Simulation summary

| Formula | Space group | Theory | Energy offset ΔE to the next same-spin valence band [eV] |
|---|---|---|---|
| AuFeO6Sr2 | #12 | r2SCAN+U | 0.08 |